A neutral vacancy on the tellurium sublattice (site 4 of 8) in WMo₂VTe₈ [P3m1] (36 atoms per supercell, pure elements as reference) was studied in rVV10, where its formation energy equals 1.91 eV. A neutral vacancy on the niobium sublattice (next to 4 As and 2 P) in Ta₃Nb₅As₃P₅ [Cm] (32 atoms per supercell, pure elements as reference) was studied in DFT (PBEsol), where its formation energy equals 4.01 eV. Within r2SCAN+rVV10, a neutral vacancy on the selenium sublattice (next to 3 Cd and 1 Pb) in PbCd₃SSe₃ [Pmm2] (32 atoms per supercell, pure elements as reference) (remark: doubtful: it includes the strain energy of another functional's geometry) is found to have a formation energy of 2.49 eV. A neutral Pb-on-Se antisite (site 2 of 2) in Pb4Se3Te [I4/mmm] (40-atom cell, from the pure elements) was studied in AM05 (remark: doubtful: it includes the strain energy of another functional's geometry), where its formation energy equals 2.49 eV. Within DFT (PBEsol), a neutral W vacancy in WPt2Ni2 [C2/m] (30-atom cell, from the pure elements) is found to have a formation energy of 3.34 eV. A neutral vacancy on the aluminum sublattice (site 2 of 2) in Sr₃Al₂Hf₃O₁₂ [R3] (40 atoms per supercell, pure elements as reference) was studied in r2SCAN+D3(BJ)-ATM (remark: doubtful: it includes the strain energy of another functional's geometry), where its formation energy equals 11.89 eV. Within DFT (r2SCAN), a neutral iridium antisite on the hafnium site in HfIr₃B₄ [P6₃/m] (32 atoms per supercell, pure elements as reference) is found to have a formation energy of 4.32 eV. Within vdW-DF-cx, a neutral vacancy on the gallium sublattice (site 2 of 6) in InGa₆AlP₈ [P1] (32 atoms per supercell, pure elements as reference) (remark: doubtful: it includes the strain energy of another functional's geometry) is found to have a formation energy of 2.74 eV. A neutral selenium antisite on the cadmium site (site 1 of 2) in Cd₃SnSe₄ [P4/mmm] (32 atoms per supercell, pure elements as reference) was studied in DFT (LDA) (remark: doubtful: it includes the strain energy of another functional's geometry), where its formation energy equals 1.65 eV. Within DFT (r2SCAN), a neutral indium antisite on the hafnium site (site 4 of 5) in MgHf₁₂In₃ [P4/mmm] (32 atoms per supercell, pure elements as reference) is found to have a formation energy of -0.22 eV. Within N12, a neutral vacancy on the strontium sublattice (14-fold site) in Ba₂Sr₃In₅Sn [P-6m2] (33 atoms per supercell, pure elements as reference) (remark: doubtful: it includes the strain energy of another functional's geometry) is found to have a formation energy of 1.57 eV. A neutral vacancy on the cadmium sublattice (site 3 of 4) in MgCd₄HgTe₆ [Cm] (36 atoms per supercell, pure elements as reference) was studied in vdW-DF (remark: doubtful: it includes the strain energy of another functional's geometry), where its formation energy equals 1.94 eV.